Q: What does r2SCAN meta-GGA give for Tc$_3$W$_2$Sc in P4/mmm?
A: The reflectivity at 450 nm is 63 %, the reflectivity at 550 nm is 62 %, the reflectivity at 633 nm is 65 % and the reflectivity at 650 nm is 64 %.

Task: estimate the r2SCAN meta-GGA result for Ga$_2$MgS$_4$ in C2/c.
Answer: formation energy from the elements -1.08 eV atom⁻¹

Task: estimate the HSE06 hybrid DFT result for NiSrF$_4$ in P2$_1$/c.
Answer: theoretical bandgap energy 6.37 eV

Q: What does r2SCAN meta-GGA give for Ba5AlIr2O11 in Pnma?
A: The B$_0$ is 90 GPa.

Q: What does r2SCAN meta-GGA give for Hf4C3S in R-3m?
A: The orbital-resolved DOS at E$_F$ for Hf 5d (eV⁻¹ per Hf atom) is 0.36, the orbital-resolved DOS at E$_F$ for C 2p (eV⁻¹ per C atom) is 0.10 and the orbital-resolved DOS at E$_F$ for S 3p (eV⁻¹ per S atom) is 0.063.

Q: What does r²SCAN + spin-orbit coupling give for InNa$_2$K$_3$Br$_6$ in C2/m?
A: The valence-band spin splitting is 0.00 meV, the α (VB spin splitting) is 0.00 eV Å, the conduction-electron spin splitting is 0.00 meV and the spin-splitting strength α in the conduction band is 0.00 eV Å.

Q: What does r2SCAN meta-GGA give for Ga$_4$Sc$_5$ in C2/m?
A: The formation energy from the elements is -0.62 eV atom⁻¹.

Q: What does r²SCAN+rVV10 give for C$_8$H$_{11}$BO$_4$ in P$\bar{1}$?
A: The electron effective mass at 16° from [111] is 1.9 m0, the electron effective mass at 3° from [10$\bar{1}$] is 4.0 m0 and the effective mass of electrons at an angle of 17° to the crystallographic b axis is 14 m0.

Task: estimate the r2SCAN meta-GGA result for Ba2CuAl in Amm2.
Answer: formation energy from the elements -0.10 eV atom⁻¹

Task: estimate the r2SCAN meta-GGA result for Rb$_2$AsO$_3$F in Pnma.
Answer: VB1–VB2 splitting 0.00 eV

Q: What does r²SCAN+rVV10 give for C$_{12}$H$_{15}$ClN$_2$O$_5$ in P$\bar{1}$?
A: The 2p orbital population per C atom (occupied states) is 2.7, the occupied C 2p band centre relative to the VBM is -5.28 eV, the 1s orbital population per H atom (occupied states) is 0.5, the occupied H 1s band centre relative to the VBM is -6.90 eV, the 2p orbital population per O atom (occupied states) is 4.9 and the occupied O 2p band centre relative to the VBM is -3.98 eV.

Task: estimate the r2SCAN meta-GGA result for Sc2CoPtGa4 in Amm2.
Answer: bandgap calculated with spin–orbit coupling (SOC) 0.00 eV

Task: estimate the r²SCAN + spin-orbit coupling result for Sr2AgTcO6 in P21/c.
Answer: valence-band spin splitting 0.00 meV, α (VB spin splitting) 0.00 eV Å, conduction-electron spin splitting 0.00 meV and spin-splitting strength α in the conduction band 0.00 eV Å

Q: What does HSE06 hybrid DFT give for Gd3GaCl3 in Pm-3m?
A: The theoretical bandgap energy is 0.00 eV.

Task: estimate the r²SCAN+rVV10 result for Ba$_4$TeSe$_2$S in Imma.
Answer: electron density-of-states effective mass 0.78 m0, effective DOS N$_c$ (T = 300 K) 1.7e+19 cm^-3, ΔE to next CB 0.00 eV, valence-band hole effective mass 0.81 m0, effective hole mass for density of states calculations 1.1 m0 and VB effective density of states at 300 K 2.8e+19 cm^-3

Q: What does r2SCAN meta-GGA give for Ca2RhPd3Ga4 in P-4m2?
A: The mean atomic volume is 18.5 A^3/atom.